We ran GGA-PBEsol on ordered AlAs$_{0.75}$P$_{0.25}$ (No. 215) and found that its CBM effective mass is 0.30 m_0.
We ran GGA-PBEsol on Sn$_3$SeTe$_2$(010) surface (No. 12) (13.1 Å thick film) and found that its surface energy is 0.33 J m⁻².
We ran PBE+D3(BJ) on ordered In$_{0.25}$Ga$_{0.75}$P(010) surface (No. 8) (5.9 Å thick film) (remark: doubtful: it includes the strain energy of another functional's geometry) and found that its surface energy is 0.97 J m⁻².
When titanium substituting for rhenium in AlRe$_2$ (No. 139) (1 of 18 replaced) is calculated with GGA-PBEsol, the electronic DOS in a window of about ±0.4 eV centered on the Fermi energy is 0.442 states/eV per atom.